DFT-PBE run on AlGaF6 (R-3), +2.25% biaxial strain in the (0001) plane finished: static permittivity = 5.8
DFT-PBEsol run on tetragonal PbTiO3 (remark: doubtful) finished: static permittivity = 76.9 [experimental value: static permittivity = 190 (ceramic, bulk)]
DFT-PBEsol run on 2H-SiC (P63mc), strained +0.75% in shear between [1-100] and [0001] finished: static permittivity = 10.6 [experimental value: unstrained SiC (4H, P63mc): static permittivity = 10]
DFT (r2SCAN) run on w-BN (P63mc), ε_[0001] = +1%, uniaxial finished: static permittivity = 6.9 [experimental value: unstrained BN (phase not stated): static permittivity = 4.2 (ceramic, at 60 Hz)]